m-HfO₂, interstitial titanium atom, overall spin moment 0 μB when the defect charge is +4, 1 μB when it is +3 by DD-r2SCAN (remark: such values missed their lab check) => vertical emission energy if radiative (electron capture at charge +4) 2.69 eV, vertical photoionization energy (electron release from charge +3) 5.51 eV